Simulation summary

- α-Al2O3 (0001) (hydroxylated, bridging OH: 15.3 nm⁻²), Al atom (bonded to O and 2 C, and to O of the surface) of intact adsorbed AlMe2(OiPr), surface coverage 0.73 nm⁻²: PBEsol ΔSCF on r2SCAN+rVV10 geometries (remark: its lab check passed, but had no case like this) Al 2p3/2 binding energy shift relative to the substrate peak -0.15 eV
- NiAl(110) (clean surface), surface Al atom (bonded to 8 Ni and 5 Al, and to C of the adsorbate; 2.0 Å below the adsorbate-free surface's top heavy atom) beside reacted CF (split into C (on Al and Ni) and F (on Al)), surface coverage 1.08 nm⁻²: PBEsol ΔSCF on r2SCAN+rVV10 geometries (remark: its lab check passed, but had no case like this; other products may be lower) Al 2p3/2 binding energy shift relative to the substrate peak 0.19 eV